precursor complex for gas-phase formation of MoO(NH₂)(OH)I₂ by addition of MoO₂I₂ and NH₃, singlet state
functional: r2SCAN-D4//ωB97X-D3(BJ)
remark: not checked against measurements
H − H(separated reactants) at 298 K: -55.3 kJ mol⁻¹